Computed values

Ga3V4Si5 in P1 was studied in DFT-r2SCAN (remark: doubtful: the reference from which the result counts may be unsound), where its mixing energy relative to VGa2 and VSi2 in the Fddd structure equals -30.10 meV per atom.